{"compound": "ThB₆", "space_group": "Pm3̄m, cubic", "system": "-1.6% (001) biaxial strain", "method": "r²SCAN", "lowest zone-center optical phonon frequency (negative if imaginary) [cm⁻¹]": 187.5}
{"compound": "SnSi₄CGe₄", "space_group": "R3m, rhombohedral", "system": "P = 6 GPa", "method": "LDA", "lattice parameter a [angstrom]": 3.717, "unit cell dimension c [angstrom]": 46.61, "crystallographic density Dx [g/cm3]": 4.766, "nearest-neighbor distance averaged over all atoms [angstrom]": 2.222, "shortest C nearest-neighbour distance [angstrom]": 1.871, "d_max from C to its first coordination shell [angstrom]": 1.871}
{"compound": "SrTiNi₂As₂", "space_group": "R3m, rhombohedral", "method": "PET-OMat-S (machine-learned potential)", "remark": "without LO-TO splitting", "highest optical phonon frequency at Γ [cm⁻¹]": 304}
{"compound": "YTaAg₃Ga₃", "space_group": "P4̄m2, tetragonal", "system": "+0.5% (110) biaxial strain", "method": "r²SCAN", "volume per atom [Å3/atom]": 18.5}